First-principles data

La$_{3}$Au$_{2}$Cu$_{4}$ (C2/m, No. 12) by r2SCAN => DOS near E$_{F}$ (about ±0.4 eV) 0.657 states/eV per atom
La2Rh3Zn (R-3m), Cu substituting for Zn, 1 in 4 by r2SCAN => DOS near E$_{F}$ (about ±0.4 eV) 0.470 states/eV per atom
Sr$_{2}$Pt$_{2}$Al$_{3}$ (C2/m, No. 12), (100) slab, 14.6 Å thick layer by SOGGA => vacuum work function 3.0 eV
2H-WTe2 (P63/mmc), Ge substituting for W, 1 in 8 by r²SCAN+rVV10 => calculated highest occupied to lowest unoccupied eigenvalue gap 0.000 eV